Relaxed structures from a DFT study of the reaction SiHCl3* → SiCl3* + H* on Si-terminated NbSi2(10-12) precovered with 16.3 F per nm²

They can include metastable forms and reference structures, such as a clean host or a free molecule. Learned potentials proposed many of the starting structures, and made any amorphous part.

A slab (F25Nb27Si60), relaxed in rev-vdW-DF2 with the first 45 atoms held:
112
Lattice="14.3393 0 0 -4.658 10.7008 0 0 0 25" pbc="T T F"
Si 10.837 1.617 6
Si 6.56 2.243 6.037
Si -0.275 5.184 6
Si 9.787 5.81 6.037
Si 2.952 8.751 6
Si -1.325 9.377 6.037
Si 13.782 0.504 6.487
Si 2.67 4.071 6.487
Si 5.897 7.638 6.487
Nb 8.364 0.541 6.881
Si 4.105 1.081 6.863
Nb 11.592 4.108 6.881
Si 7.332 4.648 6.863
Nb 0.479 7.674 6.881
Si 10.559 8.215 6.863
Nb 0.284 2.986 7.313
Nb 3.511 6.553 7.313
Nb 6.738 10.12 7.313
Nb 1.702 0.082 7.744
Nb 4.929 3.648 7.744
Nb 8.156 7.215 7.744
Si 9.119 3.031 7.763
Si -1.993 6.598 7.763
Si 1.234 10.165 7.763
Si 12.238 1.901 8.138
Si 1.126 5.468 8.138
Si 4.353 9.035 8.138
Si 6.803 2.023 8.588
Si 2.526 2.649 8.626
Si 10.03 5.59 8.588
Si 5.753 6.216 8.626
Si -1.082 9.157 8.588
Si 8.981 9.783 8.626
Si 9.748 0.911 9.076
Si -1.364 4.478 9.076
Si 1.863 8.045 9.076
Nb 4.331 0.947 9.47
Si 0.071 1.487 9.451
Nb 7.558 4.514 9.47
Si 3.298 5.054 9.451
Nb 10.785 8.081 9.47
Si 6.525 8.621 9.451
Nb 10.589 3.393 9.901
Nb -0.523 6.96 9.901
Nb 2.704 10.526 9.901
Nb 11.995 0.515 10.343
Si 5.072 3.401 10.291
Nb 0.89 4.064 10.346
Si 8.295 7.036 10.315
Nb 4.086 7.638 10.374
Si -2.795 10.594 10.4
Si 8.232 2.256 10.714
Si 11.432 5.888 10.75
Si 0.452 9.445 10.811
Si 1.682 6.496 11.057
Si 9.226 9.595 11.117
Si 2.783 2.405 11.219
Si 4.918 10.204 11.233
Si 12.848 3.091 11.274
Si 5.951 6.129 11.275
Si -1.818 8.627 11.456
Si 9.005 4.927 11.601
Si 5.774 1.347 11.668
Nb 0.331 1.298 11.987
Nb 3.619 4.833 11.961
Nb 6.827 8.582 12.017
Si 2.551 9.259 12.124
Si 10.261 1.997 12.245
Nb 6.665 3.836 12.25
Si -0.755 5.486 12.162
Nb 9.702 7.375 12.416
Nb 3.553 0.264 12.539
Nb 11.169 4.506 12.918
Si 2.857 7.159 12.938
F -2.748 8.161 12.85
Nb 7.982 0.858 12.966
Si 12.348 0.947 13.022
Si 1.309 4.176 12.973
Nb 0.319 7.876 12.998
Si 7.472 6.223 13.235
F 0.804 2.699 13.648
F 4.707 3.775 13.57
F 7.378 10.046 13.632
Si 8.585 3.377 13.802
F 5.492 8.504 13.824
F 3.927 6.332 13.934
Si -4.064 10.435 14.094
F 9.695 8.822 14.178
Si 4.054 2.264 14.301
F -2.457 10.155 14.439
Si 0.973 5.83 14.522
Si 4.552 9.751 14.534
F 6.559 0.284 14.73
Si 12.115 2.747 14.652
F 9.542 4.437 14.676
F -1.422 7.487 14.67
Si 0.359 10.349 14.669
Si -2.127 5.964 14.795
F 7.095 6.352 14.81
F 8.466 2.151 14.933
F 0.826 8.771 15.001
F 2.863 2.929 15.148
F 3.547 8.769 15.334
F 5.262 2.345 15.368
F 0.081 0.209 15.529
F -0.54 5.431 15.473
F -0.897 2.824 15.557
F 11.021 2.26 15.726
F 5.556 10.257 15.669
F 1.868 5.873 15.849
F -0.259 10.639 16.117
F 11.472 6.109 16.204
